{"compound": "germanium (100) surface in the 2×1 reconstruction with one hydrogen atom bonded to each dimer atom", "system": "adsorbed product of the step Ge-H* + SiH(NMe2)3 → Ge-SiH(NMe2)2* + HNMe2, adsorbed at a surface density of 0.78 × 10¹⁴ per cm²", "method": "r²SCAN on r²SCAN+rVV10 geometries", "remark": "the product may have lower forms", "shift of the vacuum level by the adsorbate (relative to the adsorbate-free surface) [eV]": -0.45}
{"compound": "hydroxylated α-Al2O3(0001), with 15.3 bridging OH per nm²", "system": "adsorbed product of the step W(CO)6 → W(CO)5* + CO, coverage 0.73 per nm²", "method": "r²SCAN on r²SCAN+rVV10 geometries", "remark": "the product may have lower forms", "shift of the vacuum level by the adsorbate (relative to the adsorbate-free surface) [eV]": 1.24}
{"compound": "clean GaAs(110)", "system": "intact adsorbed ZrCl4, adsorbed at a surface density of 0.74 × 10¹⁴ per cm²", "method": "r²SCAN on r²SCAN+rVV10 geometries", "shift of the vacuum level by the adsorbate (relative to the adsorbate-free surface) [eV]": 0.48}
{"compound": "hydroxylated hexagonal La2O3(0001) (10.0 OH/nm²)", "system": "adsorbed product of the step O-AlMe2* + H2O → O-AlMe(OH)* + CH4 (earlier: AlMe3 monomer binds at O-H and loses Me as CH4), adsorbed at a surface density of 0.83 × 10¹⁴ per cm²", "method": "r²SCAN on r²SCAN+rVV10 geometries", "remark": "one of several forms of this termination; the surface is metastable, as it has a lower form; the product may have lower forms", "shift of the vacuum level by the adsorbate (relative to the adsorbate-free surface) [eV]": 0.35}
{"compound": "clean GaN(10-10)", "system": "intact adsorbed O2, adsorbed at a surface density of 1.01 × 10¹⁴ per cm²", "method": "r²SCAN on r²SCAN+rVV10 geometries", "shift of the vacuum level by the adsorbate (relative to the adsorbate-free surface) [eV]": 0.73}
{"compound": "Si0.5Ge0.5(100) with all dimers as OH–Si–Ge–H, alternating in orientation along the row", "system": "intact adsorbed BCl3, adsorbed at a surface density of 0.82 × 10¹⁴ per cm²", "method": "r²SCAN on r²SCAN+rVV10 geometries", "remark": "one random arrangement of the alloy", "shift of the vacuum level by the adsorbate (relative to the adsorbate-free surface) [eV]": 0.65}
{"compound": "β-Si3N4(0001) with 6.0 OH and 6.0 NH per nm²", "system": "adsorbed atomic O, coverage 0.67 per nm²", "method": "r²SCAN on r²SCAN+rVV10 geometries", "remark": "the surface is metastable, as it has a lower form; a bond of the surface opens", "shift of the vacuum level by the adsorbate (relative to the adsorbate-free surface) [eV]": -0.25}
{"compound": "ZrO2(-111) (monoclinic, hydroxylated, bridging OH at 4.5 nm⁻²)", "system": "adsorbed atomic O, adsorbed at a surface density of 0.75 × 10¹⁴ per cm²", "method": "r²SCAN on r²SCAN+rVV10 geometries", "remark": "a bond of the surface opens", "shift of the vacuum level by the adsorbate (relative to the adsorbate-free surface) [eV]": 0.02}